DFT results

| crystal | space group | method | result |
|---|---|---|---|
| BiAgP2Se6 | P312, #149 | DD-r²SCANH with spin-orbit coupling | smallest vertical gap relative to the band gap Eg, both from DD-r2SCANH 0.05 eV |
| CuLiTeBr6 | R3, #146 | r²SCAN+D4 | m*e along the lightest axis 3.22 m_e; effective electron mass mn* in the direction of largest mass 3.24 m_e; m*_DOS,e 6.29 m_e; vertical energy gap from the conduction band edge to the next band up 0.18 eV; smallest vertical gap to the next band up among states near the conduction band edge 0.05 eV; hole effective mass in the lightest direction 3.44 m_e |
| PbNb3La | P4/nmm, #129 | linear response in r²SCAN | total EPC strength 0.81 |
| bismuth selenide iodide (BiSeI) | P2/m, #10 | r²SCAN+rVV10 | magnetization M 0.00 μB per atom |